Computed values

AM05 predicts that VY₂AsO₈ [I4̄, #82] has a V/N of 11.7 Å^3/atom.
LDA predicts that CuLi₇ [Fmmm, #69] (at the lattice parameters of Au₇Cu) has a DOS near E_F (about ±0.2 eV) of 0.446 states/eV per atom.